{"compound": "H-transfer step from adsorbed CH3C(C)C(C)CH2 to the Ru(10-11) surface, CH3C(C)C(C)CH2* → CH3C(C)C(C)CH* + H*", "method": "harmonic transition-state theory on RPBE//rev-vdW-DF2", "log10 of the forward rate constant in s⁻¹ (200 °C)": 6.3, "log10 of the forward rate constant in s⁻¹ (300 °C)": 7.5, "log10 of the forward rate constant in s⁻¹ (400 °C)": 8.4, "log10 of the backward rate constant in s⁻¹ (300 °C, per site at unit coverages)": 7.2}
{"compound": "dissociation of adsorbed Mo((CH3)3CN)(N(CH3)2) into Mo(N(CH3)2)* and (CH3)3CN* on Mo(110)", "method": "harmonic transition-state theory on rev-vdW-DF2", "remark": "this method missed its lab check on barriers; no saddle was found on the path", "log10 of the forward rate constant in s⁻¹ (200 °C)": 11.7, "log10 of the forward rate constant in s⁻¹ (300 °C)": 12.1, "log10 of the forward rate constant in s⁻¹ (400 °C)": 12.4, "log10 of the backward rate constant in s⁻¹ (300 °C, per site at unit coverages)": 10.8}